Simulation summary

formula & space group & case & theory & longest distance from Ag to its first shell of neighbours [Å] & strain normal to the (001) plane [%] \\
\hline
Ag$_{2}$InSeS$_{2}$ & Cc, No. 9 & +1% (001) biaxial strain & r²SCAN & 2.616 & -1.124 \\